DFT results

[MACE-MPA-0 (machine-learned potential)] Hf2Si2SO7 (Cm), +5.4% shear strain between [100] and [010]: strain energy = 4.992 meV atom⁻¹, shear stress τ = 2.357 GPa
[PET-OMAD-S (machine-learned potential)] GaScO3 (No. 161), with the lattice vectors of InGaO3: elastic modulus C44 = 62.94 GPa
[SevenNet-0 (machine-learned potential)] niobium monophosphide (No. 109), (110) in-plane biaxial strain of -3%: wavenumber of the lowest-lying optical phonon at the Brillouin zone centre (negative if imaginary) = 134.2 cm⁻¹
[PET-OMAD-S (machine-learned potential)] SnPbGe2 (P-4m2): volume = 30 Å^3/atom
[PET-OMat-S (machine-learned potential)] ordered InP0.25As0.75 (No. 156): B0 = 50 GPa
[GFN1-xTB (tight binding)] MoSSe, ultrathin sheet, under an in-plane biaxial strain of +1% (remark: without LO-TO splitting): highest Γ-point phonon frequency = 372 cm⁻¹
[PBE] Al2GaPAs2 (No. 156), uniaxially strained by +1.5% along [0001], zero transverse strain: average nearest-neighbor distance = 2.446 Å, d_min(As–first shell) = 2.470 Å, longest As–X distance (X = first-shell neighbor) = 2.509 Å
[MACE-MPA-0 (machine-learned potential)] Ti2NbHfO8 (No. 35), uniaxial strain ∥ [100]: +2%: volume = 12 Å^3/atom